Simulation summary

## WCo4Al3 (I4/mmm, #139)
DFT-PBEsol results
remark: without LO-TO splitting
highest phonon wavenumber at q = 0 (without LO–TO splitting): 387 cm⁻¹

## Sc2GeTe (P63/mmc)
PET-OMat-S (machine-learned potential) results
remark: without LO-TO splitting
highest phonon wavenumber at q = 0 (without LO–TO splitting): 259 cm⁻¹

## 4H-Ge (P63/mmc), -2.4% uniaxial strain along [11-20]
DFT-r2SCAN results
remark: without LO-TO splitting
highest phonon wavenumber at q = 0 (without LO–TO splitting): 304 cm⁻¹
experiment: unstrained Ge (diamond, Fd-3m): highest zone-centre phonon = 300.6 cm⁻¹ (Raman)

## Nb2Ni3Co (R-3m, #166)
HSE03 results
remark: without LO-TO splitting
highest phonon wavenumber at q = 0 (without LO–TO splitting): 394 cm⁻¹